Simulation summary

Formula, Space group, System, Theory, Remark, Result
TiCoSi, P-62m, "Nb substituting for Ti, 1 in 9", optPBE-vdW, "doubtful: the average over energy may be far from the value at the Fermi level itself, and can even change the other way", density of electronic states g(E) within roughly 0.4 eV on either side of the Fermi level 0.749 states/eV per atom
W2Sn2TeS7, P1, -, HSE, -, density of electronic states g(E) within roughly 0.4 eV on either side of the Fermi level 0.253 states/eV per atom
hexagonal MoN (molybdenum mononitride), No. 194, "neutral molybdenum vacancy (site 1 of 2), 32-atom cell", MS2, -, density of electronic states g(E) within roughly 0.4 eV on either side of the Fermi level 0.355 states/eV per atom
orthorhombic YB2C, No. 55, "phosphorus substitutional on boron (next to 1 B and 2 C), 1 in 16", BEEF-vdW, -, density of electronic states g(E) within roughly 0.4 eV on either side of the Fermi level 0.224 states/eV per atom
monoclinic Ca2Y3S6, No. 12, "neutral interstitial xenon atom, 33-atom cell", HISS, -, density of electronic states g(E) within roughly 0.4 eV on either side of the Fermi level 0.201 states/eV per atom
hexagonal MgPdGa, No. 189, -, r2SCAN+rVV10, -, density of electronic states g(E) within roughly 0.4 eV on either side of the Fermi level 0.345 states/eV per atom
rhombohedral Ti3Nb3Co7, No. 160, "neutral cobalt on the titanium site (site 2 of 3), 52-atom cell", GGA-PBEsol, -, density of electronic states g(E) within roughly 0.4 eV on either side of the Fermi level 1.220 states/eV per atom; spin polarization near the Fermi level -7.70 %; cell spin magnetic moment 6.346 μ_B; largest atomic spin magnetic moment 0.757 μ_B
tetragonal Pd9Au2Ag, No. 123, "indium substitutional on gold, 25% In", HSE, -, density of electronic states g(E) within roughly 0.4 eV on either side of the Fermi level 0.693 states/eV per atom
ScTeSe, Cmcm, -, r2SCAN+SOC, -, density of electronic states g(E) within roughly 0.4 eV on either side of the Fermi level 0.238 states/eV per atom
trigonal TaMoS3Se, No. 164, "neutral selenium vacancy, 36-atom cell", rVV10, -, density of electronic states g(E) within roughly 0.4 eV on either side of the Fermi level 0.317 states/eV per atom
tetragonal MgMoRh2, No. 123, -, r2SCAN+SOC, -, density of electronic states g(E) within roughly 0.4 eV on either side of the Fermi level 0.629 states/eV per atom
TiMo4S8Se2, Cm, -, DFT-LDA, -, density of electronic states g(E) within roughly 0.4 eV on either side of the Fermi level 0.304 states/eV per atom
triclinic Y2Ta2C3, No. 2, -, HSE, -, density of electronic states g(E) within roughly 0.4 eV on either side of the Fermi level 0.312 states/eV per atom
fct CoPt, -, "bismuth substitutional on platinum, 1 in 16", DFT-LDA, -, density of electronic states g(E) within roughly 0.4 eV on either side of the Fermi level 1.313 states/eV per atom; spin polarization near the Fermi level -54.95 %; cell spin magnetic moment 33.44 μ_B; largest atomic spin magnetic moment 1.793 μ_B
monoclinic NiPt, No. 12, "zinc substitutional on nickel (next to 4 Ni and 8 Pt), 1 in 16", HISS, "doubtful: the cells may be in different spin or electronic states, so their differences needn't come from the stated change", density of electronic states g(E) within roughly 0.4 eV on either side of the Fermi level 0.292 states/eV per atom; spin polarization near the Fermi level -14.82 %; cell spin magnetic moment 18.54 μ_B; largest atomic spin magnetic moment 1.436 μ_B
triclinic Cu2GeTe3 (copper germanium telluride), No. 1, "neutral tellurium on the germanium site (site 1 of 4), 24-atom cell", r²SCAN, -, density of electronic states g(E) within roughly 0.4 eV on either side of the Fermi level 0.271 states/eV per atom
orthorhombic Ti3Ir2CuGaAl2, No. 38, "neutral gallium on the iridium site, 27-atom cell", r²SCAN, -, density of electronic states g(E) within roughly 0.4 eV on either side of the Fermi level 0.528 states/eV per atom
tetragonal ZrGaSe, No. 129, "neutral gallium on the zirconium site, 24-atom cell", GGA-PBEsol, -, density of electronic states g(E) within roughly 0.4 eV on either side of the Fermi level 0.481 states/eV per atom
tetragonal BaPt2P2, No. 139, -, GGA-PBEsol, -, density of electronic states g(E) within roughly 0.4 eV on either side of the Fermi level 0.467 states/eV per atom
trigonal Mg3Sc9O2, No. 164, "zinc substitutional on magnesium (site 1 of 2), 1 in 6", HSE12s, -, density of electronic states g(E) within roughly 0.4 eV on either side of the Fermi level 0.698 states/eV per atom
tetragonal BaPt2Cd4, No. 136, "zinc substitutional on cadmium, 1 in 16", r2SCAN+D3(BJ), -, density of electronic states g(E) within roughly 0.4 eV on either side of the Fermi level 0.344 states/eV per atom
rhombohedral Ba8RhAu4, No. 166, "neutral barium vacancy (3-fold site), 26-atom cell", rev-vdW-DF2, -, density of electronic states g(E) within roughly 0.4 eV on either side of the Fermi level 0.657 states/eV per atom
trigonal Pt2PdF9, No. 150, "neutral platinum vacancy, 36-atom cell", HSE, "doubtful: the run may have ended in a false, metastable or unconverged electronic or spin state", density of electronic states g(E) within roughly 0.4 eV on either side of the Fermi level 0.232 states/eV per atom
monoclinic BaPtAuBiSb, No. 11, -, rSCAN, -, density of electronic states g(E) within roughly 0.4 eV on either side of the Fermi level 0.336 states/eV per atom